[LDA (VWN)] Cd3O2Se in P-3m1, no. 164: mean density of states in a window of roughly ±0.2 eV centred on EF = 0.141 states/eV per atom
[PBE] SnGe9 in Imm2 (remark: doubtful): mean density of states in a window of roughly ±0.2 eV centred on EF = 0.041 states/eV per atom
[rVV10] Ir3LaSi2 in P6/mmm, no. 191 (remark: doubtful): mean density of states in a window of roughly ±0.2 eV centred on EF = 0.316 states/eV per atom
[MS2] V2Nb3CN4 in Amm2, no. 38, +4.5% biaxial strain parallel to (010): mean density of states in a window of roughly ±0.2 eV centred on EF = 0.421 states/eV per atom
[PW91] HfBaPCl in R3m, no. 160: mean density of states in a window of roughly ±0.2 eV centred on EF = 0.288 states/eV per atom, Fermi-surface average of vF = 2.570 10⁵ m/s
[RPBE] Cd2NF in R-3m, no. 166, +1.5% uniaxial strain parallel to [0001]: mean density of states in a window of roughly ±0.2 eV centred on EF = 0.132 states/eV per atom, elastic strain energy = 0.709 meV/atom, axial stress under uniaxial loading (tensile positive) = 1.108 GPa
[PBE] AuYAs2 in P4/nmm, no. 129, lattice parameters set to YCuAs2 values: mean density of states in a window of roughly ±0.2 eV centred on EF = 0.285 states/eV per atom
[PBEsol] AlNiCoFe in P4mm, no. 99, shear strain of +1.5% between the [100] and [001] directions: mean density of states in a window of roughly ±0.2 eV centred on EF = 0.917 states/eV per atom, Fermi-surface average of vF = 2.298 10⁵ m/s, spin polarisation near the Fermi level = -59.79 %, maximum site-projected spin moment = 2.750 μB, elastic strain energy = 0.995 meV/atom, shearing stress (τ) = 1.885 GPa
[r2SCAN] CuPtCo in P3m1, no. 156: mean density of states in a window of roughly ±0.2 eV centred on EF = 0.804 states/eV per atom, Fermi-surface average of vF = 4.121 10⁵ m/s, spin polarisation near the Fermi level = -61.35 %, maximum site-projected spin moment = 2.048 μB
[PBEsol] NiPtFeMn in Pmmm, no. 47, +1.5% biaxial strain parallel to (010) (remark: not the ground state): mean density of states in a window of roughly ±0.2 eV centred on EF = 1.213 states/eV per atom, spin polarisation near the Fermi level = 27.83 %, maximum site-projected spin moment = 2.682 μB, elastic strain energy = 4.938 meV/atom, average of the two in-plane principal stresses (tension taken as positive) = 3.900 GPa
[LDA] NiCu3 in R-3m, -0.5% biaxial strain in the (0001) plane: mean density of states in a window of roughly ±0.2 eV centred on EF = 0.529 states/eV per atom, Fermi-surface average of vF = 5.347 10⁵ m/s, elastic strain energy = 0.626 meV/atom, average of the two in-plane principal stresses (tension taken as positive) = -2.220 GPa
[WC] MoSc3N in Pm-3m, no. 221: mean density of states in a window of roughly ±0.2 eV centred on EF = 1.026 states/eV per atom